Calculated properties

When MgSnSe2 (P4/mmm, tetragonal) ((1+1) SL) is calculated with PET-OMat-S (machine-learned potential), the volume is 25 Å^3/atom.